{"formula": "Ti4N3", "sg": "I4/mmm", "case": "(100) surface, 8.4 Å film", "xc": "PBEsol", "surface energy per unit area [J/m^2]": 1.71}
{"formula": "monoclinic Al5As2Sb3", "sg": "Cm, monoclinic", "case": "(010) surface plane, 4.2-Å-thick slab", "xc": "PBEsol", "surface energy per unit area [J/m^2]": 0.56}
{"formula": "cubic MgTi4O8", "sg": "F-43m, cubic", "case": "(001) surface plane, 8.4-Å-thick slab", "xc": "LDA", "remark": "doubtful: it includes the strain energy of another functional's geometry", "surface energy per unit area [J/m^2]": 0.90}
{"formula": "rhombohedral CaPd3Au2", "sg": "R-3m, rhombohedral", "case": "(0001) surface plane, 7.0-Å-thick slab", "xc": "AM05", "remark": "doubtful: it includes the strain energy of another functional's geometry", "surface energy per unit area [J/m^2]": 1.23}
{"formula": "rhombohedral BaSnO3", "sg": "R-3, rhombohedral", "case": "(11-20) surface plane, 11.4-Å-thick slab", "xc": "r2SCAN", "surface energy per unit area [J/m^2]": 0.73}
{"formula": "Mg2Cd3S3Te2", "sg": "R3m", "case": "(11-20) surface, 6.4 Å film", "xc": "HSE06", "surface energy per unit area [J/m^2]": 0.34}
{"formula": "tetragonal Sc5NiAg4", "sg": "P4/mmm, tetragonal", "case": "(110) surface plane, 4.6-Å-thick slab", "xc": "r2SCAN", "surface energy per unit area [J/m^2]": 1.19}
{"formula": "tetragonal Ca5Au4Ge", "sg": "P4/mmm, tetragonal", "case": "(110) surface plane, 7.5-Å-thick slab", "xc": "HSE06", "remark": "doubtful: it includes the strain energy of another functional's geometry", "surface energy per unit area [J/m^2]": 0.62}
{"formula": "triclinic Li5CuO4", "sg": "P-1, triclinic", "case": "(100) surface plane, 6.6-Å-thick slab", "xc": "PBEsol", "surface energy per unit area [J/m^2]": 0.59}
{"formula": "orthorhombic FeCo5Ni12", "sg": "Cmmm, orthorhombic", "case": "(100) surface plane, 10.4-Å-thick slab", "xc": "HSE12", "remark": "doubtful: it includes the strain energy of another functional's geometry", "surface energy per unit area [J/m^2]": 0.97}
{"formula": "trigonal Cd2ZnS2Te", "sg": "P3m1, trigonal", "case": "(11-20) surface plane, 10.4-Å-thick slab", "xc": "PBEsol", "surface energy per unit area [J/m^2]": 0.18}
{"formula": "tetragonal Rh5Ni", "sg": "P4/mmm, tetragonal", "case": "(110) surface plane, 3.8-Å-thick slab", "xc": "HSE06", "remark": "doubtful: it includes the strain energy of another functional's geometry", "surface energy per unit area [J/m^2]": 2.64}
{"formula": "Pt5Cu", "sg": "C2/m", "case": "(100) surface, 11.6 Å film", "xc": "PET-OMat-S (machine-learned potential)", "surface energy per unit area [J/m^2]": 1.80}
{"formula": "cubic ScAgZn2", "sg": "Fm-3m, cubic", "case": "(110) surface plane, 13.5-Å-thick slab", "xc": "HSE12s", "remark": "doubtful: it includes the strain energy of another functional's geometry", "surface energy per unit area [J/m^2]": 1.17}
{"formula": "rhombohedral LaNi2Ga", "sg": "R-3m, rhombohedral", "case": "(10-10) surface plane, 12.0-Å-thick slab", "xc": "r2SCAN", "surface energy per unit area [J/m^2]": 1.58}
{"formula": "monoclinic Mg2Nb2O7", "sg": "C2/m, monoclinic", "case": "(110) surface plane, 10.4-Å-thick slab", "xc": "LDA", "remark": "doubtful: it includes the strain energy of another functional's geometry", "surface energy per unit area [J/m^2]": 0.99}
{"formula": "HfAsP", "sg": "P4/nmm", "case": "(100) surface, 10.7 Å film", "xc": "PBEsol", "surface energy per unit area [J/m^2]": 1.59}
{"formula": "CaPd2Sn", "sg": "P63/mmc", "case": "(10-10) surface, 11.8 Å film", "xc": "SCAN+rVV10", "remark": "doubtful: it includes the strain energy of another functional's geometry", "surface energy per unit area [J/m^2]": 1.37}
{"formula": "tetragonal SrLaGaO4", "sg": "I4mm, tetragonal", "case": "(100) surface plane, 3.8-Å-thick slab", "xc": "r2SCAN", "surface energy per unit area [J/m^2]": 1.03}
{"formula": "trigonal HfZr2SiC4", "sg": "P3m1, trigonal", "case": "(11-20) surface plane, 6.9-Å-thick slab", "xc": "HSE06", "surface energy per unit area [J/m^2]": 1.53}
{"formula": "orthorhombic TiRh5", "sg": "Cmmm, orthorhombic", "case": "(100) surface plane, 7.6-Å-thick slab", "xc": "r2SCAN", "surface energy per unit area [J/m^2]": 2.67}
{"formula": "tetragonal LaYO2Te", "sg": "I4mm, tetragonal", "case": "(100) surface plane, 6.0-Å-thick slab", "xc": "r2SCAN", "surface energy per unit area [J/m^2]": 1.28}
{"formula": "monoclinic Ta3Nb8", "sg": "C2/m, monoclinic", "case": "(001) surface plane, 6.2-Å-thick slab", "xc": "PBEsol", "surface energy per unit area [J/m^2]": 2.79}
{"formula": "InSnBi", "sg": "I4mm", "case": "(100) surface, 5.4 Å film", "xc": "r2SCAN", "surface energy per unit area [J/m^2]": 0.24}
{"formula": "tetragonal Zn2SiO4", "sg": "I-42m, tetragonal", "case": "(101) surface plane, 12.1-Å-thick slab", "xc": "HSE06", "surface energy per unit area [J/m^2]": 0.68}
{"formula": "trigonal GeSi5C2", "sg": "P3m1, trigonal", "case": "(11-20) surface plane, 6.7-Å-thick slab", "xc": "WC", "remark": "doubtful: it includes the strain energy of another functional's geometry", "surface energy per unit area [J/m^2]": 0.75}
{"formula": "orthorhombic Ag4Cu", "sg": "Cmcm, orthorhombic", "case": "(100) surface plane, 4.0-Å-thick slab", "xc": "r2SCAN", "surface energy per unit area [J/m^2]": 1.10}
{"formula": "tetragonal Sc3Ir2Zn", "sg": "P4/mmm, tetragonal", "case": "(101) surface plane, 9.1-Å-thick slab", "xc": "PBEsol", "surface energy per unit area [J/m^2]": 2.21}
{"formula": "tetragonal Cd5Se4Te", "sg": "I-4, tetragonal", "case": "(100) surface plane, 14.6-Å-thick slab", "xc": "r2SCAN+D3(BJ)", "surface energy per unit area [J/m^2]": 0.75}
{"formula": "orthorhombic PtPd5GeSi2", "sg": "Amm2, orthorhombic", "case": "(010) surface plane, 16.7-Å-thick slab", "xc": "r2SCAN", "surface energy per unit area [J/m^2]": 1.52}
{"formula": "tetragonal PdCuZnAl", "sg": "P4mm, tetragonal", "case": "(110) surface plane, 12.9-Å-thick slab", "xc": "MACE-MPA-0 (machine-learned potential)", "surface energy per unit area [J/m^2]": 1.06}
{"formula": "La3AuS6", "sg": "P-1", "case": "(110) surface, 3.6 Å film", "xc": "HSE06", "surface energy per unit area [J/m^2]": 0.50}